Calculated properties

Task: estimate the DFT (PBEsol) result for magnesium aluminate spinel [Fd-3m] (under uniaxial strain of -1% in the [110] direction).
Answer: static dielectric constant 8
In experiments on unstrained MgAl2O4 (spinel, Fd-3m), the static permittivity is 8 (single crystal, at 1 MHz).

Q: What does PET-OMat-S (machine-learned potential) give for Y2Ir2Li intermetallic [Immm]?
A: The formation energy is -0.7 eV per atom.